Simulation summary

When the (010) surface of orthorhombic-I ZrO2 in Pbca (15.1 Å film) is calculated with PBEsol, the valence band maximum below the vacuum level is 7.1 eV.
When a substitutional Ta impurity at the Mo site in Mo-Pd-Al compound MoPd6Al in P4/mmm (1 in every 4 substituted) is calculated with LDA, the mean density of states in a window of roughly ±0.4 eV centred on EF is 0.642 states/eV per atom, the spin polarisation in the vicinity of the Fermi level is 11.02 %, the total magnetic moment per cell is 1.968 μ_B and the largest atomic spin magnetic moment is 0.670 μ_B.
We ran HSE06+D3(BJ) on BiTeO3I in P21/c (remark: doubtful: it includes the strain energy of another functional's geometry) and found that its ΔEf is -1.1 eV atom⁻¹.
We ran r2SCAN+SOC on neutral Ga on the Ti site in Ti-Pt-Ga compound TiPt2Ga in Pmmn (32-site supercell) and found that its mean density of states in a window of roughly ±0.4 eV centred on EF is 0.504 states/eV per atom.
We ran r2SCAN+rVV10 on a substitutional Ti impurity at the Hf site in Hf-Nb-Pd compound Hf2NbPd9 in P4/mmm (1 in every 4 substituted) and found that its ΔE_sub is 0.7 eV.
When the (11-20) surface of B2NP in R3m (7.3 Å film) is calculated with r2SCAN, the valence band maximum below the vacuum level is 5.3 eV.
When a (001) slab of cobalt copper selenide (Co4CuSe8) in F-43m (9.8 Å thick film) is calculated with HSE06, the WF is 5.9 eV.
When the Ba3SiCl2 (100) surface in Immm (9.4 Å thick film) is calculated with HSEsol (remark: doubtful: it includes the strain energy of another functional's geometry), the specific surface energy is 0.5 J/m².
When a (11-20) slab of Ni-Cu compound Ni7Cu2 in P-31m (4.3 Å thick film) is calculated with PBEsol, the nearest-neighbor distance averaged over all atoms is 2.357 Å, the film thickness measured between the outermost atomic centers is 3.180 Å and the smallest interatomic separation is 2.336 Å.
We ran HSE06 on the (110) surface of CrPd8 in I4/mmm (11.6 Å film) (remark: not the ground state; doubtful: it includes the strain energy of another functional's geometry) and found that its specific surface energy is 1.4 J/m².
When a (100) slab of Y-Rh-Zn compound YRh2Zn2 in P4/mbm (10.8 Å thick film) is calculated with HSE12, the mean density of states in a window of roughly ±0.2 eV centred on EF is 0.319 states/eV per atom.
We ran HSE06 on a (001) slab of thallium tantalum fluoride (TlTaF6) in Fm-3m (9.4 Å thick film) and found that its valence band maximum below the vacuum level is 9.4 eV.
We ran r2SCAN on a substitutional Cd impurity at the Hg site in Cu2HgSnSTe3 in Cm (1 in every 4 substituted) and found that its lattice constant a is 8.601 Å, its lattice constant b is 8.625 Å, its c is 7.345 Å, its average of the 4 shortest interatomic distances from the doping site is 2.771 Å and its ΔV/V (per-atom volumes) is -0.086 %.
We ran HSE06 on the (11-20) surface of Ag5Al3 in R3m (4.4 Å film) and found that its theoretical bandgap energy is 0.0 eV.
We ran MS0 on a substitutional Mo impurity at the Cd site in cinnabar-phase CdTe (1 in every 12 substituted) and found that its theoretical gap between the highest occupied and lowest unoccupied levels is 0.070 eV.
When a substitutional W impurity at the Ti site (4-fold site) in titanium silicide (Ti3Si2) in P4/mbm (1 in every 18 substituted) is calculated with HISS, the mean density of states in a window of roughly ±0.4 eV centred on EF is 0.469 states/eV per atom.
We ran PET-OMat-S (machine-learned potential) on the neutral Y vacancy in yttrium platinum boride (YPt6B2) in P6/mmm (54-atom host supercell, chemical potentials taken from the elemental phases) and found that its formation energy E_f is 5.5 eV.
We ran PBEsol on the neutral Sb vacancy (site 1 of 2) in Y4Sb3S in Cmmm (32-site supercell) and found that its mean density of states in a window of roughly ±0.4 eV centred on EF is 0.390 states/eV per atom.
When Li substituting for B in CuBS2 in I-42d (1 in 10) is calculated with r2SCAN+D3(BJ), the ΔE_sub is -0.4 eV.
When a (010) slab of titanium iridium germanide (TiIrGe) in Pnma (5.9 Å thick film) is calculated with HSE06 (remark: doubtful: it includes the strain energy of another functional's geometry), the specific surface energy is 2.1 J/m².
We ran MACE-MPA-0 (machine-learned potential) on the neutral Au vacancy (site 2 of 2) in scandium gold oxide (ScAuO3) in Cmmm (30-atom host supercell, chemical potentials taken from the elemental phases) and found that its formation energy E_f is 3.2 eV.
We ran HSE06 on Be2Zn2STe3 in Pmm2 and found that its cell volume per atom is 23 Å³ per atom.
When SrCdSbBr in R-3m is calculated with M06, the theoretical largest energy gap near the Fermi level is 1.546 eV and the theoretical gap between the highest occupied and lowest unoccupied levels is 1.546 eV.
We ran HSE06 on the neutral Pd vacancy (next to 4 La and 8 Pd) in lanthanum palladium telluride (LaPd6Te2) in Cm (36-site supercell) and found that its mean density of states in a window of roughly ±0.4 eV centred on EF is 0.399 states/eV per atom.
When a (110) slab of Ru-Pt-Ni-Al compound RuPtNi2Al2 in P4mm (7.9 Å thick film) is calculated with r2SCAN, the WF is 4.9 eV.
We ran SCAN+rVV10 on neutral Cr on the As site in chromium arsenide (CrAs2) in Pnn2 (36-site supercell) and found that its theoretical gap between the highest occupied and lowest unoccupied levels is 0.090 eV.
We ran HSE06 on a (100) slab of calcium ruthenium rhodium carbide (CaRuRhC2) in I-4m2 (3.7 Å thick film) and found that its mean density of states in a window of roughly ±0.2 eV centred on EF is 0.249 states/eV per atom.
We ran rev-vdW-DF2 on neutral Ge on the Rh site in strontium rhodium iridium germanide (SrRhIrGe2) in I-4m2 (25-site supercell) and found that its mean density of states in a window of roughly ±0.4 eV centred on EF is 0.384 states/eV per atom.
We ran rSCAN on Pb substituting for Y in YAlO3 in Pnma (1 in 8) (remark: doubtful: it includes the strain energy of another functional's geometry) and found that its ΔE_sub is 7.9 eV.
When the Zr-Ti-Pt-Ni compound ZrTi5Pt4Ni2 in Pm is calculated with PBEsol, the ΔEf is -0.8 eV atom⁻¹.
We ran HSE06+D3 on a two-dimensional crystal of BiSeBr in P63mc (1 layer thick) and found that its cleaving energy is 0.2 J/m².
We ran r2SCAN+SOC on Cd substituting for Sb in Zr10AlSnSb4 in I422 (25% Cd) and found that its mean density of states in a window of roughly ±0.4 eV centred on EF is 0.778 states/eV per atom.